r2SCAN+rVV10//rev-vdW-DF2 predicts that HCOOH* → COOH* + H* on Ru(0001) precovered with 9.8 O/nm² (1.02 nm² cell) (remark: the same calculation in rev-vdW-DF2 missed its lab check on clean surfaces' barriers; the barrier may be too high, as the path starts above the reactants' lowest state) has an activation energy from the adsorbed reactant of 1.07 eV, an E<sub>a</sub>,rev (from separately adsorbed products) of 0.89 eV and an E<sub>TS</sub>(covered) − E<sub>TS</sub>(clean), both relative to the gas phase of 0.82 eV.
RPBE//rev-vdW-DF2 predicts that the surface reaction CO<sub>2</sub>_ads → CO_ads + O_ads on Rh(211) with 7.5 × 10¹⁴ cm⁻² of preadsorbed O (1.07 nm² cell) (remark: the barrier may be too high, as the path starts above the reactants' lowest state; the layer rearranges into a higher form than its reference, and a lower one may exist) has an activation energy from the adsorbed reactant of 1.75 eV, an E<sub>a</sub>,rev (from separately adsorbed products) of 0.85 eV and an E<sub>TS</sub> relative to the gas-phase reactant of 1.80 eV.